First-principles data

Calculations on Be3Mn4Si3O12S [P-43n] with r2SCAN+U yield a bulk over shear modulus of 2.55, a longitudinal sound speed of 7.54 km/s, a transverse sound speed of 3.83 km/s, a mean sound speed of 4.29 km/s, a Debye temperature of 552 K and a minimum lattice thermal conductivity of 1.6 W/(m K).